First-principles data

| Compound | System | Theory | Remark | Adsorption energy, defined as E(adsorbate/surface) − E(surface) − E(free adsorbate) [eV] |
|---|---|---|---|---|
| acetic acid adsorbed on Si(100)-(2×1), with one F on each dimer atom | coverage 0.85 per nm², intact | HSE06-D3//r2SCAN+rVV10 | not checked against measurements; at best metastable, as a reacted form is lower in r2SCAN+rVV10 | -0.68 |